DFT results

tetragonal SrMgSi3 [I-4m2, #119]; r²SCAN; ρλ along the c-axis 24.01 10⁻¹⁶ Ω m²